With PBE0-D3(BJ)/SMD//B3LYP-D4, we obtain for Ge-Ge bond cleavage in Ge(GeH3)2(OH)-GeH3 (a cluster model of germanium) by OH⁻ in aqueous solution (3 additional explicit water molecules, 1 M etchant, associative mechanism) (remark: this method missed its lab check; the change with temperature is unreliable; ωB97M-V's barriers for Ge and SiGe are far above those from measured etch rates) a per-bond log10 TST rate (rate in s⁻¹) for 1 M etchant at T = 80 °C of -1.0.
With DLPNO-CCSD(T)/CBS//B3LYP-D4 plus ωB97M-V/SMD solvation, we obtain for the aqueous oxidation of the Si-C bond of Si(OH)3-CH3 (a cluster model of a low-k organosilicate) by H2O2 with F⁻ (3 additional explicit water molecules, 1 M preassociated etchant, stepwise oxidation) (remark: this method missed its lab check; the change with temperature is unreliable) a common logarithm of the transition-state theory (TST) rate per bond per second with 1 molar pre-associated etchant at 80 °C of -10.4.